Simulation summary

| Compound | System | Method | Adsorbate charge state from Bader charge analysis (net charge, electron gain negative) [e] | ΔE_vac on adsorption [eV] | Absolute Hirshfeld spin moment of the adsorbate [μB] |
|---|---|---|---|---|---|
| WCl5 adsorbed on fluorinated bixbyite Y2O3(111), with 3.1 bridging F per nm² | coverage 0.52 per nm², intact | r²SCAN+rVV10 | -0.47 | 0.91 | 1.00 |